Simulation summary

Task: estimate the DFT (PBEsol) result for (La, Ta) co-doped monoclinic HfO2 (P21/c) with 6.25% La and 6.25% Ta on the cation sites (epitaxial constraint: polar phase (001), biaxial strain -2%, orientation of lowest energy for this phase, 1 SQS, Hf28La2Ta2O64) (remark: not checked against measurements).
Answer: average low-frequency dielectric constant at constant strain 19.2, ε⊥ at constant strain (long axis ∥ film normal, twofold axis in the film plane) 16.0, mean high-frequency relative permittivity 5.05, minimum principal static dielectric constant (clamped, constant strain) 15.8, second-largest principal static permittivity at constant strain 19.8 and largest principal static relative permittivity ε^S 22.0

Task: estimate the DFT (PBEsol) result for polar orthorhombic (Pca21) Hf0.5Zr0.5O2 with Si on 6.25% of the cation sites ((111) film at 0% biaxial strain, one quasi-random Hf15Zr15Si2O64 cell) (remark: not checked against measurements).
Answer: average low-frequency dielectric constant at constant strain 25.9, out-of-plane static relative permittivity of the film, strain-clamped 26.6, mean high-frequency relative permittivity 5.20, κ along the long axis a (static, fixed strain) 19.8, ε22^S (static) 28.7 and ε33^S (static, polar axis c) 29.0